{"formula": "LaAsO3", "sg": "R-3m", "xc": "r2SCAN+rVV10", "formation energy per atom [eV atom⁻¹]": -2.52}